First-principles data

- amorphous Al<sub>2</sub>O<sub>3</sub> with 7.2 OH/nm², reaction C4H7O2* + H2 → nPrCOOH + H* at a full inhibitor layer of butanoic acid (bound by nPrCOOH + OH* → C4H7O2* + H2O; 4.5 per nm²), in-plane cell area 1.11 nm²: r2SCAN+rVV10 (remark: one patch of a glass that a learned potential made; the reference surface relaxed to a lower form; the slab has a lower form) Bader charge of the reacting Al atom at the transition state 2.59 e, Bader charge of the reacting O atom at the transition state -1.25 e
- clean W(110), reaction AlEt3 → AlEt2* + Et* (AlEt3 = triethylaluminium) at a full inhibitor layer of aniline (bound by aniline → C6H6N* + ½ H2; 2.7 per nm²), in-plane cell area 1.48 nm²: r2SCAN+rVV10 (remark: an unconfirmed saddle) Bader charge of the reacting Al atom at the transition state 2.00 e, Bader charge of the reacting C atom at the transition state -0.68 e
- clean TiN(100), reaction AlH3(NMe3) → AlH3* + NMe3* (AlH3(NMe3) = trihydrido(trimethylamine)aluminium), in-plane cell area 1.16 nm²: r2SCAN+rVV10 (remark: its electronic state is in doubt; the saddle may be that of another motion) Bader charge of the reacting Al atom at the transition state 2.34 e, Bader charge of the reacting N atom at the transition state -1.04 e